Computed values

With r2SCAN on r2SCAN+rVV10 geometries, we obtain for a freestanding (011)-oriented HfO₂ thin film 8 cation layers thick, cut from the ferroelectric orthorhombic Pca2_1 phase (polar axis c, with 2 × (OH⁻ added on the positive face and H⁺ added on the negative face) per 37 Å² cell) (remark: not checked against measurements; includes the effect of the field from its faces' net charge; it may have no barrier to the lower form; only metastable) a surface excess energy per unit area relative to the parent crystal and gaseous H₂O at 0 K, averaged over both sides of 1.145 J/m^2 and a total energy referenced to the bulk monoclinic (P21/c) crystal and isolated H₂O molecules at T = 0 K of 393.3 meV per cation.